{"formula": "cubic ZnO₂(001)", "case": "film thickness 7.3 Å", "xc": "WC", "ionisation energy [eV]": 5.13}
{"formula": "Mo₁₂PtGe₃", "sg": "Pmmm", "case": "neutral missing Mo atom (site 3 of 5), supercell of 32 atoms", "xc": "HSE06", "mean density of states in a window of roughly ±0.4 eV centred on EF [states/eV per atom]": 0.510}
{"formula": "HfZrNi₂Ge₂", "sg": "Pmn2₁", "xc": "PET-OMat-S (machine-learned potential)", "bulk elastic modulus [GPa]": 150}
{"formula": "Nb₃WMo₂", "case": "(010) film, approximately 8 Å in thickness, {100}-oriented in the parent tetragonal frame, tantalum in place of the outermost molybdenum", "xc": "r²SCAN", "work function φ [eV]": 3.80}